Computed values

Calculations on the band of the bend of OH bonded to Si (mixed with the Si-O stretch of OH bonded to Si; bend of OH bonded to Hf and Si; the higher in wavenumber of 2 such; one mode per cell) at the reacting site after the step Hf-O-H* + AlMe3 → Hf-O-AlMe2* + CH4 (earlier: HfCl4 binds at O-H and loses Cl as HCl, then H2O replaces the grafted group's Cl with OH, releasing HCl (three times)) on α-cristobalite SiO2(101) with 4.9 single silanols per nm² (1.6 nm² cell) with GGA-PBEsol (remark: not checked against measurements; the product may have lower forms; rough, from few k-points) yield an IR intensity per cell summed over both in-plane directions of 160 km/mol.